We ran PET-OMat-S (machine-learned potential) on trigonal ordered Mg₀.₂₅Hg₀.₂₅Zn₀.₅Te (space group #156) (under biaxial strain of -3% in the (0001) plane) and found that its strain-induced change in total energy is 14.24 meV per atom and its avg. in-plane stress (+ = tension) is -2.372 GPa.
We ran PET-OMat-S (machine-learned potential) on cubic ZrCoNiZn (space group #216) (ε = +1% along [111], all other strain components zero) and found that its strain-induced change in total energy is 0.997 meV per atom and its uniaxial stress σ (positive in tension) is 2.218 GPa.
When monoclinic Na₂LaScSeS₃ (space group #6) (under biaxial strain of -1% in the (010) plane) is calculated with PBEsol, the strain-induced change in total energy is 1.333 meV per atom and the avg. in-plane stress (+ = tension) is -0.941 GPa.
We ran LDA on SrAl2S4 (space group I422) (+1.6% biaxial strain in the (110) plane) and found that its strain-induced change in total energy is 3.464 meV per atom and its avg. in-plane stress (+ = tension) is 1.610 GPa.
When Al (-2.4% [111] uniaxial strain) is calculated with PET-OMat-S (machine-learned potential), the strain-induced change in total energy is 2.497 meV per atom and the uniaxial stress σ (positive in tension) is -2.001 GPa.
We ran LDA on rhombohedral Ca₂LaNbO₆ (space group #146) (under biaxial strain of -1% in the (0001) plane) and found that its strain-induced change in total energy is 2.325 meV per atom and its avg. in-plane stress (+ = tension) is -2.650 GPa.
When InAl2P2As (space group I-4m2) (-1.2% uniaxial strain along [110]) is calculated with PBEsol, the strain-induced change in total energy is 0.716 meV per atom and the uniaxial stress σ (positive in tension) is -0.817 GPa.
When 3R-WSe₂ (+1% biaxial (0001) strain at constant perpendicular cell length) is calculated with r2SCAN+D3(BJ), the strain-induced change in total energy is 2.977 meV per atom and the avg. in-plane stress (+ = tension) is 2.366 GPa.
When 3R-AgInO₂ (+1.2% [1-100] uniaxial strain) is calculated with PBEsol, the strain-induced change in total energy is 0.847 meV per atom and the uniaxial stress σ (positive in tension) is 1.547 GPa.
When rhombohedral ordered In₀.₂₅Al₀.₇₅P₀.₅Sb₀.₅ (space group #160) (under biaxial strain of +1% in the (0001) plane) is calculated with r2SCAN+D4+SOC, the strain-induced change in total energy is 2.257 meV per atom and the avg. in-plane stress (+ = tension) is 1.379 GPa.
When ZnSe (+1.5% [110] uniaxial strain) is calculated with Stillinger-Weber (force field), the strain-induced change in total energy is 1.230 meV per atom and the uniaxial stress σ (positive in tension) is 1.149 GPa.
When Cd2Hg3S3Se2 (space group Imm2) (-2.4% biaxial strain in the (001) plane) is calculated with PBEsol, the strain-induced change in total energy is 4.319 meV per atom and the avg. in-plane stress (+ = tension) is -1.103 GPa.
We ran vdW-DF-cx on HfZrO4 (space group P-4m2) (+4.5% shear strain between [001] and [110]) and found that its strain-induced change in total energy is 2.522 meV per atom and its shear stress τ is 1.660 GPa.
When monoclinic Cu₂GeS₃ (under biaxial strain of -0.75% in the (001) plane) is calculated with r2SCAN, the strain-induced change in total energy is 1.100 meV per atom and the avg. in-plane stress (+ = tension) is -1.298 GPa.
We ran r2SCAN+D3(BJ) on Ga3Al2P3Sb2 (space group Imm2) (-2% biaxial strain in the (001) plane) and found that its strain-induced change in total energy is 7.340 meV per atom and its avg. in-plane stress (+ = tension) is -2.608 GPa.
When rhombohedral BeZnSTe (space group #160) (+0.8% [0001] uniaxial strain) is calculated with LDA, the strain-induced change in total energy is 0.500 meV per atom and the uniaxial stress σ (positive in tension) is 1.034 GPa.